## PtAu in R-3m, (10-10) surface plane, thickness t = 4.9 Å
PBE results
electronic DOS in a window of about ±0.2 eV centered on the Fermi energy: 1.002 states/eV per atom

## MgZnF4 in P-42_1m, (1 0 0) surface plane, thickness t = 4.7 Å
PBE results
surface energy γ: 0.51 J/m2

## MgZnSi2O6 in R3, neutral silicon-on-magnesium antisite defect (Si_Mg), 40-atom cell, chemical potentials of the pure elements
PBEsol results
formation enthalpy: 5.63 eV

## V2Mn in P-3m1, (0001) surface plane, thickness t = 7.8 Å
PBE results
remark: doubtful
average nearest-neighbour interatomic distance: 2.427 Å
film thickness measured between the outermost atomic centers: 6.500 Å
shortest nearest-neighbor distance: 2.422 Å

## LaAuSb2 in P4/nmm, Y substituting for La, 12.5% Y
LDA results
unit-cell edge length a: 4.387 Å
c-axis length: 10.21 Å
average distance from the dopant site to its 12 nearest neighbors: 3.269 Å
volume change per atom: -0.994 %

## Mg5ZnO6 in C2/m, Cu substituting for Mg (site 2 of 3), 10% Cu
r²SCAN results
net μ_spin per cell: 0.999 μ_B
maximum site-projected spin moment: 0.638 μ_B

## La2Ti2SiO9 in C2/m, neutral La vacancy (7-fold site), 28-atom cell
HSE06 results
remark: doubtful
computed maximum gap around the Fermi energy: 1.784 eV

## dhcp Cu, (0001) surface plane, thickness t = 10.5 Å
PET-OMat-S (machine-learned potential) results
surface energy γ: 1.41 J/m2
measured: Cu (phase not stated): mean surface energy = 1.72 J/m² (at the melting point)

## ZrSiSe in P4/nmm
PBEsol results
heat of formation: -1.18 eV per atom

## TiCuAl in P3m1, (11-20) surface, 6.9 Å film
LDA results
WF: 3.60 eV

## RhCo in P-6m2, (11-20) surface plane, thickness t = 9.2 Å
PBEsol results
net spin moment: 1.33 μB per atom

## Ta2ZrN3 in P-62m
r²SCAN results
electronic DOS in a window of about ±0.2 eV centered on the Fermi energy: 0.232 states/eV per atom